According to r2SCAN, monoclinic Ba4TeSI2 (P2/m, no. 10) has a calculated electronic band gap of 0.00 eV.
According to MS-PBEl, InGaNAs (Pmm2) has a calculated electronic band gap of 0.00 eV.